Compound & Symmetry & Case & Method & Remark & Result \\
\hline
polar orthorhombic hafnium oxide & Pca21 & V_Hf-mediated Ti_Hf diffusion, charge state -4 & hybrid DFT (HSE06) & - & energy barrier for migration along [0 0 1] 2.50 eV; energy of the highest saddle point for an impurity jump 2.37 eV \\
zinc-blende ZnS & - & B interstitial migration, charge state -1 & DFT (r2SCAN) & this method missed its lab check & migration energy Em for 3D transport 0.70 eV \\
tetragonal zirconia & - & B interstitial migration, charge state +3 & hybrid DFT (HSE06) & With this defect the whole of the smaller supercell can distort from the tetragonal structure, and fall in r2SCAN by 0.2 eV; In earlier runs, with structures that HSE06 relaxed itself, its barrier was 1.13 eV, so r2SCAN's may not suit this or the later methods; this method missed its lab check & diffusion barrier in the (0 0 1) plane 1.24 eV \\
α-quartz silica & P3221 & Br interstitial migration, charge state -1 & DFT (r2SCAN) & The lowest form's or the saddle's largest moves, in the smaller cell and then in HSE06, add up to over 0.8 Å, so HSE06's value is less sure & energy barrier for migration along [0 0 1] 0.18 eV; upper bound on the 3D migration barrier 1.11 eV \\